First-principles data

According to LC-ωPBE-D3(BJ)/SMD//B3LYP-D4, the reaction of HCl with In(OH)$_2$(H$_2$O)–AsH$_2$ (model compound for InAs) that cleaves the In–As linkage in aqueous solution (1 M pre-complexed etchant, +3 explicit H2O, new metal-ligand bond forms first) (remark: this method missed its lab check; in ωB97M-V/SMD it lies below a neighboring minimum, so is no barrier from that side; includes the metal's uptake of water; the metal may hold too few waters) has a TS3 free energy vs. free reactants (In-As bond rupture, 25 °C) of -30.1 kJ/mol.
According to r2SCAN-D4/SMD//B3LYP-D4, the reaction of HF with Ga(OH)$_2$(H$_2$O)–AsH$_2$ (model compound for GaAs) that cleaves the Ga–As linkage in aqueous solution (1 M etchant, 6 more waters treated explicitly, bond from the metal to the incoming group forms first) (remark: this method missed its lab check; in ωB97M-V/SMD it lies below a neighboring minimum, so is no barrier from that side; includes the metal's uptake of water; the metal may hold too few waters) has a TS3 free energy vs. free reactants (Ga-As bond rupture, 25 °C) of -6.9 kJ/mol.
According to LC-ωPBE-D3(BJ)/SMD//B3LYP-D4, NH$_3$-assisted hydrolysis of the Si–N bond in the SiCN cluster model Si(CH$_2$SiH$_3$)(OH)$_2$-NHSiH$_3$ in aqueous solution (3 additional explicit water molecules, 1 M etchant, associative mechanism) (remark: this method missed its lab check; in ωB97M-V/SMD it lies below a neighboring minimum, so is no barrier from that side) has a TS3 free energy vs. free reactants (Si-N bond rupture, 25 °C) of 36.4 kJ/mol.
At the ωB97M-V/C-PCM//B3LYP-D4 level, hydrolytic Si–N scission by the acid H$_3$O⁺(aq) in a Si(NH$_2$)$_2$(OH)-NHSiH$_3$ cluster representing silicon nitride (6 additional explicit water molecules, 1 M etchant, associative mechanism) (remark: this method missed its lab check; in ωB97M-V/SMD it lies below a neighboring minimum, so is no barrier from that side) shows a Gibbs free energy of TS3 (2 H transfers) relative to the separated reactants at 25 °C of -18.8 kJ/mol and a Gibbs energy ΔG of the 2-fold H-transfer transition state TS4 referenced to the separate reactants at 25 °C of -13.0 kJ/mol.